Calculated properties

Calculations on AgTi$_3$S$_6$ (space group #148) with r2SCAN yield a spectral reflectance R(λ) at 450 nm of 27 %, a spectral reflectance R(λ) at 550 nm of 36 %, a spectral reflectance R(λ) at 633 nm of 32 % and a spectral reflectance R(λ) at 650 nm of 34 %.
With r2SCAN, we obtain for Ti2Mn (space group Cmcm) a volume per atom of 14.6 Å³ per atom.
Calculations on YCoGa$_4$ (space group #63) with r2SCAN yield a plasma energy of 4.47 eV, a root mean square (RMS) electron velocity on the Fermi surface of 6.38 ×10⁵ m/s, a resistivity–mean free path product (ρλ) of 16.5 ×10⁻¹⁶ Ω m², a minimum plasma energy ħω_p of 2.95 eV, a maximum plasma frequency of 5.56 eV and a ρλ product along the best axis of 10.5 ×10⁻¹⁶ Ω m².
Calculations on Mg$_2$TiZn$_3$ (space group #123) with r2SCAN yield a color coordinate L* of 82, a colour parameter a* of 1, a color parameter b* of 3 and a chroma C* of 3.
With r2SCAN+rVV10, we obtain for MgCdSe$_2$ (space group #122) a d$_{NN}$(Mg–Se) of 2.56 Å and a d$_{NN}$(Cd–Se) of 2.65 Å.
With r2SCAN+rVV10, we obtain for the 121Sb Mössbauer resonance in CuSnSbTe$_3$ (space group #11) an isomer shift (IS) at the Sb site relative to InSb of -5.72 mm/s, an e²qQ for Sb of 1.30 mm/s, a principal EFG component V$_{zz}$ at the Sb site of -2.96 ×10²¹ V/m² and a (V$_{xx}$ − V$_{yy}$)/V$_{zz}$ at the Sb site of 0.18.
Calculations on ErRhGe (space group #62) with r2SCAN yield a volume per atom of 18.2 Å³ per atom.
Calculations on CaTiBi$_3$ (space group #57) with r2SCAN+rVV10 yield a DOS(E$_F$) of 0.46 per eV per atom.